## Ti₅MoN₆ (#189)
PBEsol+DMFT results
largest screened d-shell local moment in the paramagnetic phase: 0.247 Bohr magnetons
maximum instantaneous local moment of a d shell: 1.657 Bohr magnetons
QP mass enhancement: 1.262

## Cr₂FeAl (#47), (001) plane strained biaxially by -1.2%
PBEsol+DMFT results
largest screened d-shell local moment in the paramagnetic phase: 0.451 Bohr magnetons
maximum instantaneous local moment of a d shell: 2.023 Bohr magnetons
QP mass enhancement: 1.504

## Nb₂Se₃Te (#187)
PBEsol+DMFT results
largest screened d-shell local moment in the paramagnetic phase: 0.330 Bohr magnetons
maximum instantaneous local moment of a d shell: 1.764 Bohr magnetons
QP mass enhancement: 1.203

## VTi2S3Se3 (P3m1)
PBEsol+DMFT results
largest screened d-shell local moment in the paramagnetic phase: 0.748 Bohr magnetons
maximum instantaneous local moment of a d shell: 1.969 Bohr magnetons
QP mass enhancement: 1.695

## Ti2Ni (I4/mcm)
PBEsol+DMFT results
largest screened d-shell local moment in the paramagnetic phase: 0.247 Bohr magnetons
maximum instantaneous local moment of a d shell: 1.675 Bohr magnetons
QP mass enhancement: 1.246

## Y₂ZnFe₃ (#166)
PBEsol+DMFT results
largest screened d-shell local moment in the paramagnetic phase: 1.155 Bohr magnetons
maximum instantaneous local moment of a d shell: 2.081 Bohr magnetons
QP mass enhancement: 2.831

## AlRuPdIn (F-43m)
PBEsol+DMFT results
largest screened d-shell local moment in the paramagnetic phase: 0.111 Bohr magnetons
maximum instantaneous local moment of a d shell: 1.415 Bohr magnetons
QP mass enhancement: 1.151

## Sc₂MnNi₂Sn (#164), in the Sc₂MnRu₂Sn lattice
PBEsol+DMFT results
largest screened d-shell local moment in the paramagnetic phase: 3.452 Bohr magnetons
maximum instantaneous local moment of a d shell: 3.604 Bohr magnetons